NbCo2Sn (space group Pmma), neutral v_Sn (14-fold site), 32-atom host supercell | DFT-r2SCAN | density of states within about 0.4 eV of the Fermi energy 0.274 states/eV per atom | spin polarisation of the electronic states near the Fermi level 78.99 % | total spin magnetic moment of the cell 19.96 Bohr magnetons | highest spin moment of any atom 1.407 Bohr magnetons
alpha-MoB2, Zr_Mo, 12.5% Zr doping | DFT (LDA) | density of states within about 0.4 eV of the Fermi energy 0.447 states/eV per atom
Cr3GaTiSe8 (space group R3m) | DFT-PBEsol (remark: doubtful: the moment doesn't fit the electron count, so bands are partly filled on this k-mesh) | density of states within about 0.4 eV of the Fermi energy 0.268 states/eV per atom | spin polarisation of the electronic states near the Fermi level 75.00 % | highest spin moment of any atom 2.753 Bohr magnetons
Au8Cu3 (space group C2/m), neutral H_i, 33-atom host supercell | vdW-DF3-opt1 | density of states within about 0.4 eV of the Fermi energy 0.288 states/eV per atom
1T-SiTe2 | DFT (LDA) | density of states within about 0.4 eV of the Fermi energy 0.449 states/eV per atom
IrPtSn4 (space group P4/mmm), Cu_Ir, substitution level 1/4 | DFT-HSE06 (remark: doubtful) | density of states within about 0.4 eV of the Fermi energy 0.267 states/eV per atom
Cr3Si-type Nb3Si, Pb_Si, substitution level 1/16 | DFT-HSE06 | density of states within about 0.4 eV of the Fermi energy 0.798 states/eV per atom
Ti5GaSb2 (space group I4/mcm), neutral v_Ga, 32-atom host supercell | DFT (LDA) | density of states within about 0.4 eV of the Fermi energy 1.087 states/eV per atom
FeCo9 (space group P-6m2), Ni substituting for Co (site 5 of 5), 11.1% Ni | rVV10 | density of states within about 0.4 eV of the Fermi energy 1.053 states/eV per atom | spin polarisation of the electronic states near the Fermi level -44.42 % | total spin magnetic moment of the cell 15.44 Bohr magnetons | highest spin moment of any atom 2.327 Bohr magnetons
Hf4ZnGa (space group P4/mcc), Si_Ga, substitution level 1/4 | DFT-HSE06 | density of states within about 0.4 eV of the Fermi energy 0.721 states/eV per atom
Ti3VC2 (space group P63/mmc), W substituting for V, 1 in 8 | DFT-r2SCAN (remark: doubtful: the cells may differ in a second way, such as a distortion that only some of them made, so their differences needn't come from the stated change) | density of states within about 0.4 eV of the Fermi energy 0.569 states/eV per atom
4H-Ag, Ga_Ag (site 2 of 2), 25% Ga doping | DFT-PBEsol | density of states within about 0.4 eV of the Fermi energy 0.246 states/eV per atom
CaRuB (space group P4/nmm) | DFT-PBEsol | density of states within about 0.4 eV of the Fermi energy 0.601 states/eV per atom
Ga4N2PSb (space group Pmm2) | v2-sregTM | density of states within about 0.4 eV of the Fermi energy 0.173 states/eV per atom
Hf3Zr3CN5 (space group P3m1), neutral v_N (site 5 of 5), 36-atom host supercell | r²SCAN+SOC | density of states within about 0.4 eV of the Fermi energy 0.260 states/eV per atom
NbCuIn2 (space group P4/mmm) | DFT-r2SCAN | density of states within about 0.4 eV of the Fermi energy 0.264 states/eV per atom
Fe4Pt3Ni5 (space group Pm), neutral v_Ni (site 3 of 3), 24-atom host supercell | DFT-HSE06 (remark: doubtful: the cells may be in different spin or electronic states, so their differences needn't come from the stated change) | density of states within about 0.4 eV of the Fermi energy 0.294 states/eV per atom | spin polarisation of the electronic states near the Fermi level -42.63 % | total spin magnetic moment of the cell 36.31 Bohr magnetons | highest spin moment of any atom 3.522 Bohr magnetons
C15 NbCr2, Na_Nb, substitution level 1/8 | LAK | density of states within about 0.4 eV of the Fermi energy 0.704 states/eV per atom
W (space group Pm-3n), Ni substituting for W (12-fold site), 1 in 32 | DFT-PBEsol | density of states within about 0.4 eV of the Fermi energy 0.478 states/eV per atom
YNi4Cu8 (space group C2/m), neutral v_Cu (10-fold site), 26-atom host supercell | DFT-HSE06 | density of states within about 0.4 eV of the Fermi energy 0.344 states/eV per atom
YScIr (space group P31m), Zr_Y, substitution level 1/9 | SOGGA | density of states within about 0.4 eV of the Fermi energy 1.005 states/eV per atom
MgYCu4 (space group F-43m) | r²SCAN+SOC | density of states within about 0.4 eV of the Fermi energy 0.430 states/eV per atom
Si8CGe7 (space group Pm), Al_Si (site 3 of 8), substitution level 1/16 | DFT-HSE06 | density of states within about 0.4 eV of the Fermi energy 0.110 states/eV per atom
Ba2CuO2F2 (space group I4/mmm) | HSE12 | density of states within about 0.4 eV of the Fermi energy 0.085 states/eV per atom
TaMoCo3Al7 (space group P1), Pb_Al (next to 10 Al, 1 Mo and 1 Ta), substitution level 1/21 | DFT-r2SCAN | density of states within about 0.4 eV of the Fermi energy 0.662 states/eV per atom
La2Au4AgGe3 (space group P-4m2), neutral v_Au (site 3 of 3), 30-atom host supercell | MVS | density of states within about 0.4 eV of the Fermi energy 0.387 states/eV per atom
GdSnO (space group P4/nmm), neutral v_Gd, 24-atom host supercell | DFT-HSE06 (remark: doubtful) | density of states within about 0.4 eV of the Fermi energy 0.259 states/eV per atom
NiCu6Ge (space group Amm2) | DFT-PBEsol | density of states within about 0.4 eV of the Fermi energy 0.400 states/eV per atom
ordered Sn0.2Ge0.8 (space group C2/m) | rSCAN (remark: doubtful) | density of states within about 0.4 eV of the Fermi energy 0.110 states/eV per atom
Ba2AuIn3Al4 (space group P-4m2), Si_In (4-fold site), 16.7% Si doping | DFT-r2SCAN (remark: doubtful) | density of states within about 0.4 eV of the Fermi energy 0.319 states/eV per atom
Ti3Ru4Al (space group Pmmm), Pt substituting for Ru (next to 4 Al and 4 Ti), 1 in 16 | DFT-r2SCAN | density of states within about 0.4 eV of the Fermi energy 0.248 states/eV per atom
CaMg6Y (space group P4/mmm), Li substituting for Mg (site 1 of 2), 1 in 24 | WC | density of states within about 0.4 eV of the Fermi energy 0.760 states/eV per atom